[DFT (r2SCAN)] ordinary bond between two As atoms in the near-interface region of Al₂O₃ on (001)-oriented, As-terminated GaAs, 1.0 Å into the GaAs from interface 1, the upper As-terminated (001) face of GaAs against Al2O3, total charge 0, reaction: As-As + NH3 → As-NH2 + H-As (remark: one path at one site in one model; the products have a lower arrangement; not checked against measurements): reverse barrier = 0.05 eV, reaction energy (final less initial state) = 1.91 eV
[DFT (r2SCAN)] NbN (space group P-6m2), C trapped at a vacancy of Nb, C next to 1 N, host N displaced off the lattice sites: Bader charge of C = -0.41 e, Bader volume of C = 7.7 Å³
[RPBE] monoclinic AlAu (space group P2₁/m, monoclinic), Al interstitial (Alᵢ), cell with β = 92° (remark: the same calculation in r2SCAN missed its lab check on diffusion in compounds; a lower path may exist; the path runs obliquely to this direction): migration barrier (across (001)) = 0.64 eV, activation energy of diffusion, formation plus migration (across (001), stoichiometric crystal at 300 °C) = 2.35 eV
[PBEsol ΔSCF on HSE06 geometries] SiO2 on the polar faces of 4H-SiC (model 4), O atom (bonded to 1 H at 0.97 Å and 2 Si at 1.76 to 1.87 Å; bonded to the added H; 1.0 Å into the amorphous SiO2 from the interface at the Si face (0001) of 4H-SiC) at a regular C-C bond with added 2 H (charge +2; 0.1 Å into the 4H-SiC from the interface at the Si face (0001) of 4H-SiC) in a stack (remark: atoms' shifts narrowly missed their lab check; one small model of the interface; a bond of the stack has broken; the named bond stays whole, and another breaks): core-level O 1s binding-energy shift (relative to the mean line inside the amorphous SiO2 without the defect) = 3.05 eV, initial-state part of the O 1s shift (relative to the mean line inside the amorphous SiO2 without the defect) = 3.52 eV, final-state (screening) part of the O 1s shift (relative to the mean line inside the amorphous SiO2 without the defect) = -0.47 eV